First-principles data

compound  space group  system  theory  remark  result
MoSi2-type AlAu$_{2}$  -  DFT-r2SCAN optimised crystal structure  HSE06  the lattice has imaginary phonons at 295 K in one or more functionals  G/A (ballistic) across (001) 0.565 ×10¹⁵ S/m²; G/A (ballistic) across (100) 0.731 ×10¹⁵ S/m²; G/A (ballistic) across (110) 0.738 ×10¹⁵ S/m²; G/A (ballistic) across (101) 0.707 ×10¹⁵ S/m²; G/A (ballistic) across (111) 0.727 ×10¹⁵ S/m²
HfRe2  P63/mmc  r2SCAN structure  LAK  -  G/A (ballistic) across (0001) 0.642 ×10¹⁵ S/m²; G/A (ballistic) across (10$\bar{1}$0) 0.567 ×10¹⁵ S/m²; G/A (ballistic) across (11$\bar{2}$0) 0.578 ×10¹⁵ S/m²; G/A (ballistic) across (10$\bar{1}$1) 0.607 ×10¹⁵ S/m²
orthorhombic PtLa  Cmcm  -  RPBE  not checked against measurements  G/A (ballistic) across (001) 0.752 ×10¹⁵ S/m²; G/A (ballistic) across (100) 0.590 ×10¹⁵ S/m²; G/A (ballistic) across (010) 0.500 ×10¹⁵ S/m²; G/A (ballistic) across (110) 0.599 ×10¹⁵ S/m²; G/A (ballistic) across (101) 0.703 ×10¹⁵ S/m²; G/A (ballistic) across (011) 0.718 ×10¹⁵ S/m²
hexagonal Zr$_{5}$Sb$_{3}$P  P6$_{3}$/mcm  DFT-r2SCAN optimised crystal structure  HSE06  -  G/A (ballistic) across (0001) 0.423 ×10¹⁵ S/m²; G/A (ballistic) across (10$\bar{1}$0) 0.329 ×10¹⁵ S/m²; G/A (ballistic) across (11$\bar{2}$0) 0.331 ×10¹⁵ S/m²; G/A (ballistic) across (10$\bar{1}$1) 0.394 ×10¹⁵ S/m²